First-principles data

With rev-vdW-DF2, we obtain for Pt-substituted Al3Ta(110) (Al-terminated, one Al → Pt, site depth 4.0 Å) (remark: this method missed its lab check on pure metals) a Pt_Al defect formation energy with chemical potentials from solid Pt and solid Al of 0.00 eV.